First-principles data

Hf$_{2}$VPt [P4/mmm]
functional: DFT-r2SCAN
resistivity times mean free path, ρλ (in the basal plane): 7.138 10⁻¹⁶ Ω m²
resistivity times mean free path, ρλ (along c): 13.45 10⁻¹⁶ Ω m²